| compound | symmetry | system | observed | theory | remark | net spin moment [μB per atom] |
|---|---|---|---|---|---|---|
| PdNiF6 | R-3 | (10-10) surface, 5.7 Å film | - | r²SCAN+rVV10 | - | 0.15 |
| Al2NdGe2(11-20) surface | P-3m1 | film thickness 4.2 Å | - | PBEsol+SOC | - | 0.71 |
| In5Al3Pd2Ce | Cm | - | - | HSE12s | - | 0.09 |
| NiUBa2O6 | Fm-3m | - | - | PBEsol+U | - | 0.20 |
| Co4Fe | I4/m | - | Fe0.2Co0.8 (alloy): saturation moment per atom 1.95 μB | BEEF-vdW | - | 1.90 |
| RhIrMnHf(110) surface | F-43m | film thickness 6.6 Å | - | r2SCAN | - | 1.12 |
| Ca4MnCoTa2O12 | P-1 | - | - | PBEsol | - | 0.20 |
| Cu4GdYb | I-4m2 | - | - | TM | 4f moments left out | 1.22 |
| AlCu2Co2 | I4/mmm | - | - | BEEF-vdW | - | 0.25 |
| WFe3 | Pm-3m | - | - | PBEsol | - | 0.46 |
| Al4NiRh5(110) surface | P4/mmm | film thickness 8.4 Å | - | PBEsol | - | 0.13 |
| Co5Cr | Cm | - | - | vdW-DF2 | doubtful | 0.66 |
| MnFeGe | Pnma | - | - | HISS | - | 1.94 |
| AlTiBr6 | R-3 | - | - | r²SCAN-L | - | 0.12 |
| IrK2O4(001) surface | C2/m | film thickness 5.8 Å | - | r²SCAN+D3(BJ) | - | 0.14 |
| CrWMoNbN2 | P4mm | - | - | LDA | - | 0.25 |